{"compound": "pristine Mo(110)", "system": "(tert-butylimido)tris(dimethylamido)tantalum adsorbed on a full inhibitor layer of aniline (bound by aniline → C6H6N* + ½ H2; 2.6 per nm²), less one molecule per cell,, cell footprint 1.54 nm², gas pressure set to 10 Pa", "method": "transition-state theory on rev-vdW-DF2//r2SCAN+rVV10", "remark": "not checked against measurements; its electronic state is in doubt; with estimated vibrations", "log10 of the equilibrium fractional coverage by the intact molecule, ignoring reactions (250 °C)": -7.7}
{"compound": "amorphous Si₃N₄ with 4.3×10¹⁴ cm⁻² NH₂ and 4.3×10¹⁴ cm⁻² NH", "system": "bis(hexafluoroacetylacetonato)copper adsorbed, supercell area of 2.33 nm²", "method": "transition-state theory on rev-vdW-DF2//r2SCAN+rVV10", "remark": "not checked against measurements; a lower, reacted state exists; one patch of a glass that a learned potential made; the slab has a lower form", "Arrhenius activation energy of molecular desorption (250 °C) [eV]": 1.25, "log10 of the rate constant of molecular desorption in s⁻¹ (150 °C)": 4.1, "log10 of the rate constant of molecular desorption in s⁻¹ (250 °C)": 6.9, "log10 of the rate constant of molecular desorption in s⁻¹ (350 °C)": 8.8, "log10 of the rate constant of molecular desorption in s⁻¹ (450 °C)": 10.2}
{"compound": "pristine Cu(111)", "system": "reaction CCTBA → Co2(CO)5(C6H10)* + CO* (CCTBA = dicobalt hexacarbonyl tert-butylacetylene) at a full inhibitor layer of aniline (bound by aniline → C6H6N* + ½ H2; 5.4 per nm²), cell footprint 1.48 nm², gas pressure set to 10 Pa", "method": "transition-state theory on rev-vdW-DF2//r2SCAN+rVV10", "remark": "not checked against measurements; a product has no bond to the surface, and might desorb; a structure isn't fully relaxed; a surface atom is drawn up, over an unknown barrier; from a constrained structure, not a true saddle; its electronic state is in doubt; the product can fall back, so it assumes a further step that takes 1 s; with estimated vibrations", "log10 of the net rate per site in s⁻¹, ignoring competing reactions (150 °C)": -27.7, "log10 of the net rate per site in s⁻¹, ignoring competing reactions (250 °C)": -25.0, "log10 of the net rate per site in s⁻¹, ignoring competing reactions (350 °C)": -23.2}
{"compound": "pristine Ru(0001)", "system": "bis(cyclopentadienyl)cobalt adsorbed on a full inhibitor layer of acetic acid (bound by AcOH → C2H3O2* + ½ H2; 7.6 per nm²), less one molecule per cell,, supercell area of 1.57 nm²", "method": "optB88-vdW//r2SCAN+rVV10", "remark": "not checked against measurements", "molecular adsorption energy (negative if bound) [eV]": -0.55}
{"compound": "pristine W(110)", "system": "reaction C2H5S* + H2 → C2H6S + H* at a full inhibitor layer of diethyl sulfide (bound by Et2S → C2H5S* + C2H5*; 2.7 per nm²), supercell area of 1.48 nm²", "method": "r2SCAN+rVV10", "remark": "the reference surface relaxed to a lower form; the saddle covers only an earlier part of the step", "H-S distance at the transition state (a bond that the reaction forms) [Å]": 2.87, "H-H distance at the transition state (a bond that the reaction breaks) [Å]": 0.76, "S-W distance at the transition state (a bond that the reaction breaks, shortest of 3) [Å]": 2.41, "S-W distance at the transition state (a bond that the reaction breaks, longest of 3) [Å]": 2.47, "lower bound on the transition state's imaginary frequency [cm-1]": 340, "zero-point correction to the transition-state energy (relative to the separated reactants) [eV]": 0.08}
{"compound": "clean TiN (100) facet", "system": "RuO4 adsorbed on a full inhibitor layer of 1-hexyne (bound by BuCCH → C6H9* + ½ H2; 5.6 per nm²), cell footprint 1.78 nm², gas pressure set to 10 Pa", "method": "transition-state theory on rev-vdW-DF2//r2SCAN+rVV10", "remark": "not checked against measurements; it binds more strongly between the inhibitors; its electronic state is in doubt; the adsorbed precursor is ionized, so this holds only at about one per cell; with estimated vibrations", "log10 of the equilibrium fractional coverage by the intact molecule, ignoring reactions (250 °C)": -5.6}
{"compound": "amorphous HfO₂ with 6.7 OH/nm²", "system": "reaction [C4H9S]* + LaCp3 → C5H5* + [C4H9S]La(C5H5)2* (LaCp3 = tris(cyclopentadienyl)lanthanum) at a full inhibitor layer of butanethiol (bound by BuSH + OH* → C4H9S* + H2O; 3.3 per nm²), cell footprint 1.19 nm², gas pressure set to 10 Pa", "method": "transition-state theory on optB88-vdW//r2SCAN+rVV10", "remark": "not checked against measurements; an unconfirmed saddle; in the adsorbed product the ligand only bridges to the surface; one patch of a glass that a learned potential made; with estimated vibrations", "log10 of the reverse rate constant in s⁻¹ (250 °C)": 7.3}
{"compound": "methylated amorphous SiO2 (a model of SiOCH), with 2.8 Si-CH3 and 1.4 OH per nm², carrying the product of O-H* + Mo(MeCp)(CO)2(NO) → O-Mo(CO)2(NO)* + MeCpH", "system": "H2 adsorbed, supercell area of 1.45 nm²", "method": "ωB97M-V//r2SCAN+rVV10", "remark": "not checked against measurements; one patch of a glass that a learned potential made; the slab may have a lower form", "molecular adsorption energy (negative if bound) [eV]": -0.06}
{"compound": "bare cubic-phase TaN(100) with a distortion", "system": "reaction Ru(acac)3 → C15H20O6Ru* + H* (by C-H scission, on the surface's metal atoms; Ru(acac)3 = tris(acetylacetonato)ruthenium), supercell area of 1.54 nm²", "method": "RPBE//r2SCAN+rVV10", "remark": "not checked against measurements; a structure isn't fully relaxed; its electronic state is in doubt; the ideal slab's distortion is peculiar to this cell", "reaction energy (from the separated reactants to the adsorbed products) [eV]": -1.03}
{"compound": "amorphous MoO₃ (OH coverage 4.1 nm⁻²) as native molybdenum oxide, functionalized via O-H* + MoOF₄ → O-MoOF₃* + HF", "system": "reaction MoOF3* + H2 → MoHF3(OH)*, cell footprint 1.46 nm², gas pressure set to 10 Pa", "method": "transition-state theory on optB88-vdW//r2SCAN+rVV10", "remark": "not checked against measurements; from a constrained structure, not a true saddle; one patch of a glass that a learned potential made; the precursor's own reaction is doubtful; the product can fall back, so it assumes a further step that takes 1 s; with estimated vibrations", "log10 of the net rate per site in s⁻¹, ignoring competing reactions (150 °C)": -23.6, "log10 of the net rate per site in s⁻¹, ignoring competing reactions (250 °C)": -21.0, "log10 of the net rate per site in s⁻¹, ignoring competing reactions (350 °C)": -19.3, "log10 of the net rate per site in s⁻¹, ignoring competing reactions (450 °C)": -18.0}
{"compound": "pristine Co(0001)", "system": "reaction CoCp(CO)2 → Co(CO)2* + C5H5* (CoCp(CO)2 = dicarbonyl(cyclopentadienyl)cobalt) at a full inhibitor layer of acetylacetone (enol) (bound by Hacac → C5H7O2* + ½ H2; 2.7 per nm²), less one molecule per cell,, supercell area of 1.47 nm²", "method": "optB88-vdW//r2SCAN+rVV10", "remark": "not checked against measurements; from a constrained structure, not a true saddle; other bonds change too", "transition-state energy (relative to the separated reactants) [eV]": -1.04, "activation barrier (from the adsorbed state) [eV]": 1.06, "shift of the transition-state energy by the inhibitor (inhibited less uninhibited surface, each at its best site) [eV]": 1.03}
{"compound": "amorphous Al₂O₃ with 7.2 OH/nm²", "system": "reaction [C6H5O3P]H* + MoCl5 → [C6H5O3P]MoCl4* + HCl at a full inhibitor layer of phenylphosphonic acid (bound by PhPO3H2 + OH* → PC6H6O3* + H2O; 3.6 per nm²), less one molecule per cell,, supercell area of 1.11 nm²", "method": "optB88-vdW//r2SCAN+rVV10", "remark": "not checked against measurements; an unconfirmed saddle; one patch of a glass that a learned potential made; the reference layer relaxed to a lower form; the slab has a lower form", "transition-state energy (relative to the separated reactants) [eV]": 0.80, "activation barrier (from the adsorbed state) [eV]": 1.99}
{"compound": "wurtzite CoO(0001) with 5.7 bridging OH per nm² (a model of cobalt's native oxide)", "system": "reaction [C4H9O3P]* + Ru(tmm)(CO)3 → [C4H9O3P]Ru(tmm)(CO)2* + CO (Ru(tmm)(CO)3 = tricarbonyl(trimethylenemethane)ruthenium) at a full inhibitor layer of butylphosphonic acid (bound by BuPO3H2 → PC4H10O3* + H*; 2.8 per nm²), less one molecule per cell,, 1.40 nm² cell, gas at 10 Pa", "method": "transition-state theory on HSE06-D3(BJ)//r2SCAN+rVV10", "remark": "not checked against measurements; an unconfirmed saddle; with estimated vibrations", "log10 of the rate constant of the reaction from the adsorbed state in s⁻¹ (250 °C)": -6.1}
{"compound": "NH₂/H-terminated Si(100)-(2×1) (one of each per dimer, all NH₂ on the same side of the dimer row)", "system": "reaction N-H* + Hf(NEtMe)4 → N-Hf(NEtMe)3* + HNEtMe (Hf(NEtMe)4 = tetrakis(ethylmethylamido)hafnium), cell footprint 1.18 nm², gas pressure set to 10 Pa", "method": "transition-state theory on optB88-vdW//r2SCAN+rVV10", "remark": "r2SCAN+rVV10 missed its lab check on sticking probabilities; crowded by its periodic images", "Arrhenius activation energy of the reaction from the adsorbed state (250 °C) [eV]": 0.25, "log10 of the rate constant of the reaction from the adsorbed state in s⁻¹ (250 °C)": 9.8, "log10 of the reverse rate constant in s⁻¹ (250 °C)": 8.7, "log10 of the reaction probability per collision (250 °C)": -0.8}